DFT results

Pt2NiPdSi2 (space group P-4m2) by WC (remark: doubtful: it includes the strain energy of another functional's geometry) => formation energy referenced to the P4/nmm phases of PtNiSi and PtPdSi 20.39 meV per atom
CdMgPtSb (space group F-43m) by PBEsol => density of states within about 0.2 eV of the Fermi energy 0.523 states/eV per atom, Fermi-surface average of vF 6.801 10⁵ m/s
Hf2ZrSeTe5 (space group P3m1), at a pressure of 8 GPa by rVV10 => density of states within about 0.2 eV of the Fermi energy 0.315 states/eV per atom
NiPtAu2 (space group P2/m) by HSE06 => V/N 16 Å³/atom